Simulation summary

## Cl-terminated Si$_{0.5}$Ge$_{0.5}$(100)-(2×1) (one Cl per dimer atom) after adsorption of 1.6 O atoms/nm², surface unit cell of 1.23 nm²
r2SCAN+rVV10 results
remark: a rebuilt layer, which a real surface needn't reach; one random arrangement of the alloy
mean Bader charge (added O bonded to 1 Ge and 1 Si): -1.50 e
mean O-Si bond length (added O bonded to 1 Ge and 1 Si): 1.607 Å
mean O-Ge bond length (added O bonded to 1 Ge and 1 Si): 1.788 Å